DFT results

[r2SCAN+rVV10] amorphous La2Si2O7 network, reaction La-O + H2O → La-OH + H-O of one molecule with one La-O bond, at one 2.16 Å bond picked for a low transition state, with the attacked La bonded to 6 O, and the leaving O to 3 La at angles of 127° and 138° to the bond, with the molecule beside it, before it reacts (remark: a learned potential made the glass; other bonds change too): separation between the La under attack and the departing O = 2.17 Å, separation between the La under attack and the incoming molecule's O = 2.47 Å, O(molecule)–H(transferred) distance = 0.99 Å, internuclear distance r from the migrating H to the leaving-group O = 2.73 Å
[r2SCAN+rVV10] amorphous LaAlO3 network, reaction La-O + H2O → La-OH + H-O of one molecule with one La-O bond, at one 2.48 Å bond picked as typical, with the attacked La bonded to 8 O, and the leaving O to 4 La at angles of 94°, 98° and 147° to the bond, with the molecule beside it, before it reacts (remark: a learned potential made the glass; other bonds change too): separation between the La under attack and the departing O = 2.56 Å, separation between the La under attack and the incoming molecule's O = 2.72 Å, O(molecule)–H(transferred) distance = 1.01 Å, internuclear distance r from the migrating H to the leaving-group O = 2.54 Å